With MACE-MPA-0 (machine-learned potential), we obtain for MgSe2Zn (R3m) an enthalpy of formation of -0.98 eV per atom.
Calculations on SnSi9 (Cm) with PET-OMat-S (machine-learned potential) yield an enthalpy of formation of 0.05 eV per atom.
Calculations on cubic perovskite CaHfO3 (Pm-3m) (at 4 GPa) with GW (G0W0 from LDA) yield a theoretical band gap of 5.40 eV.
With LDA, we obtain for a sheet of CdTeMoO6 (+3% uniaxial strain in its plane, at right angles to a shortest lattice vector, other dimensions held) an ionization energy of 8.16 eV.
Calculations on AsBIn2P2 (Imm2) with PBE yield a minimum optical phonon frequency ω_min at the Γ point (imaginary modes negative) of 66.15 cm⁻¹.
Calculations on GeSiTiZr (Pmm2) with PBE yield a lattice constant a of 3.774 angstrom, a unit-cell edge length b of 7.521 angstrom, a unit-cell edge length c of 4.879 angstrom, a ρ_calc of 5.751 g/cm^3 and a ⟨d_NN⟩ of 2.650 angstrom.
Calculations on Cd5Ga3 (R-3m) with rSCAN (remark: doubtful) yield a D(E_F) of 0.268 states/eV per atom.
With PBEsol, we obtain for a sheet of TaSnS3Se (-1% biaxial strain in its plane) an electronic density of states near the Fermi level (within about 0.2 eV) of 0.405 states/eV per atom, an E_strained − E_unstrained of 1.837 meV/atom and a mean in-plane stress (σ_xx + σ_yy)/2 (negative in compression) of -0.786 N/m.
With PBEsol, we obtain for InN2Y (R-3m) a low-frequency dielectric constant of 36.4.
With PBE, we obtain for NaV2S4 (P2/m) (on the lattice of NaCr2S4) a magnetic moment per atom of 0.43 μB/atom.
With r2SCAN, we obtain for FH3Na4 (Pm-3m) (-0.5% uniaxial strain along [110]) a theoretical band gap of 4.46 eV.
Calculations on GeO8SiSn2 (P3m1) with MACE-MPA-0 (machine-learned potential) yield a minimum optical phonon frequency ω_min at the Γ point (imaginary modes negative) of -214.1 cm⁻¹.